Computed values

scandium tin bismuth nitride (Sc4SnBiN2) [P-6m2], (11-20) facet, 5.0-Å-thick slab; DFT-r2SCAN; surface energy 1.3 J/m2
Ti4MoBi intermetallic [C2/m], (010) facet, 6.8-Å-thick slab; DFT-r2SCAN; surface energy 1.9 J/m2
lithium ytterbium copper phosphide (LiYbCu2P2) [P-3m1], (10-10) facet, 13.6-Å-thick slab; DFT-PBEsol; surface energy 1.7 J/m2
tin platinum germanide (SnPtGe) [F-43m], (110) facet, 4.4-Å-thick slab; PET-MAD-S 1.6 (machine-learned potential); surface energy 0.8 J/m2
Ti3MoIr2 intermetallic [Cmmm], (100) facet, 4.4-Å-thick slab; SG4 (remark: doubtful: it includes the strain energy of another functional's geometry); surface energy 2.6 J/m2
rubidium zinc iodide (RbZnI3) [C2/m], (001) facet, 17.5-Å-thick slab; DFT-r2SCAN; surface energy 0.1 J/m2
Ti3VFe4 intermetallic [P4/mmm], (110) facet, 4.1-Å-thick slab; DFT-PBEsol; surface energy 2.6 J/m2
barium calcium silicide (BaCaSi) [Pnma], (100) facet, 16.9-Å-thick slab; optPBE-vdW (remark: doubtful: it includes the strain energy of another functional's geometry); surface energy 0.9 J/m2